DFT results

ωB97X-D3(BJ) gives the formation of PtH(CH3)2(OH)(CO)2 from Pt(CH3)2(CO)2 and H2O by gas-phase oxidative addition a Hirshfeld charge of Pt in the first reactant of 0.27 e, a length of the reacting O–H bond in the second reactant of 0.96 Å, a Mayer's bond order for the reacting oxygen-hydrogen bond in the second-listed reactant of 1.00 and a Hirshfeld atomic charge q(O) in the second reactant of -0.33 e.